First-principles data

Ca3Zn3BiSb2H3 [R3, no. 146] | r²SCAN | lattice constant a 7.554 Å | lattice constant c 14.56 Å | density 5.345 g/cm³ | mean distance to the nearest neighbour 2.120 Å